DFT results

La3Bi2Te (Immm) by r2SCAN => shear modulus 30 GPa, Young's modulus 75 GPa
Cd4TeS3 (R3m), neutral S vacancy, S-rich by r²SCAN+rVV10 => formation energy 2.9 eV
La$_{2}$InO$_{2}$ (I4/mmm, no. 139) by PBEsol => shear modulus 29 GPa, Young's modulus 74 GPa
TbSeBr (Pmmn, no. 59), (001)-oriented surface by DD-RSH-CAM, as a correction to r²SCAN+rVV10 (remark: 4f levels left out) => ionisation energy by DD-RSH-CAM 7.51 eV, electron affinity by DD-RSH-CAM 3.65 eV
Hf$_{2}$TiN$_{3}$ (I4/mmm, no. 139), (001)-oriented surface by PET-MAD, on structures that it relaxed and DFT didn't (remark: on (001), O next to Hf, H to Hf and N) => barrier to splitting adsorbed H2O by a learned potential, which relaxed the structures 0.58 eV, transition-state energy for splitting H2O by a learned potential, which relaxed the structures -0.01 eV
Cu8Al15SbO32 (C2/m) by r²SCAN+U => formation energy -2.5 eV/atom
Sr$_{4}$Nb$_{3}$O$_{10}$ (I4/mmm, no. 139) by r2SCAN => density 5.61 g/cm³, energy above competing phases 11 meV/atom, cohesive energy 6.30 eV/atom, states at Fermi level 0.24 per eV per atom
La$_{5}$Ge$_{3}$N (P6$_{3}$/mcm, no. 193), (0001)-oriented surface by r²SCAN+rVV10 => surface energy 1.1 J/m2
TlPrTe$_{2}$ (R$\bar{3}$m, no. 166) by r²SCANh (remark: 4f moments left out) => magnetic moment 0.0 μB/atom
LaCu$_{3}$Zn$_{2}$ (Cmcm, no. 63) by r2SCAN => density 7.57 g/cm³, energy above competing phases 14 meV/atom, cohesive energy 3.33 eV/atom, states at Fermi level 0.37 per eV per atom
NaBi$_{3}$O$_{4}$I$_{2}$ (Amm2, no. 38) by HSE06 => formation energy -1.2 eV/atom
Bi$_{2}$O$_{2}$(SO$_{4}$) (C2/c, no. 15) by r²SCAN+rVV10 => formation energy -1.6 eV/atom